Simulation summary

otherwise clean GaN(10-10), reaction GaCl2* → GaCl* + Cl* (decomposition of an adsorbed fragment; the group's Cl moves to a surface N atom that is two bonds from its site, and its Ga atom bonds to a surface Ga atom that is three or more bonds from its site) at two bonded surface atoms (Ga-H and N-GaCl2), 1.32 nm² cell
functional: transition-state theory on RPBE//r²SCAN+rVV10
remark: r2SCAN+rVV10 missed its lab check on barriers; a higher saddle may lie on the way; a spin crossing wasn't calculated; the surface rearranged as it relaxed
log10 of the rate constant of crossing the barrier in s⁻¹ (700 °C): 0.4
log10 of the rate constant of crossing the barrier in s⁻¹ (900 °C): 2.6
log10 of the rate constant of crossing the barrier in s⁻¹ (1100 °C): 4.2